First-principles data

According to Boltzmann equation in PET-MAD (on a structure that the potential relaxed and DFT didn't), tetragonal LaVO4 (I4_1/amd, No. 141) (temperature: 600) has a phonon MFP at 50% of cumulative κL at 600 K from the Boltzmann transport equation with an MLIP of 10.2 nm.